1. amorphous indium gallium oxide with an atomic In:Ga ratio of 3:1, In atom (neighbours O at 2.02, 2.10, 2.16, 2.21 and 2.28 Å; nearest metal In at 2.97 Å; 4.62 Å from the defect) at an O vacancy (charge +1; the missing O was bonded to 2 In and 1 Ga; nearest metals Ga at 1.8 Å, In at 2.5 Å, In at 2.6 Å, Ga at 2.9 Å and In at 3.6 Å): HSE06 on r2SCAN geometries (remark: a learned potential made the glass; it may ionize in a larger cell; this form is never the stable one in HSE06) site-projected s spin magnetisation (PAW sphere) 0.003 electrons, p-electron spin moment of the atom within its PAW sphere 0.001 electrons, d-orbital spin population in the atom's PAW sphere 0.000 electrons